DFT results

- TiTe₂ in R-3m: rVV10 lowest zone-center optical phonon frequency (negative if imaginary) 91.28 1/cm
- AlHfBi in P4/nmm: PET-OMat-S (machine-learned potential) lowest zone-center optical phonon frequency (negative if imaginary) 55.16 1/cm
- ordered InP₀.₂₅As₀.₂₅Sb₀.₅ in Pmm2, (001) biaxial strain, ε = +0.5%: PET-OMat-S+D3(BJ) (machine-learned potential) lowest zone-center optical phonon frequency (negative if imaginary) 30.83 1/cm
- La₂Cu₂GeAl in P-6m2: DFT-PBEsol lowest zone-center optical phonon frequency (negative if imaginary) 35.27 1/cm
- Pb4HgSe2Te3 in R3m: GFN1-xTB (tight binding) lowest zone-center optical phonon frequency (negative if imaginary) 43.96 1/cm
- NbP2 in C2/m: BLYP lowest zone-center optical phonon frequency (negative if imaginary) 169.2 1/cm
- ordered RhCd₀.₅Zn₁.₅ in Cmmm: DFT (r2SCAN) lowest zone-center optical phonon frequency (negative if imaginary) 101.5 1/cm
- Nb₃CoMo₄ in P4/mmm: DFT-PBEsol lowest zone-center optical phonon frequency (negative if imaginary) 64.74 1/cm